When UCo2Be2 (I4/mmm) is calculated with DFT (PBE), the enthalpy of formation is -0.13 eV per atom.
We ran r2SCAN meta-GGA on La4Mn3O12 (Im-3m) and found that its enthalpy of formation is -2.91 eV per atom.
When BiCuOTe (P4/nmm) is calculated with r2SCAN meta-GGA, the enthalpy of formation is -0.60 eV per atom.
When Sr3MoO6 (R-3) is calculated with DFT (PBEsol), the enthalpy of formation is -2.70 eV per atom.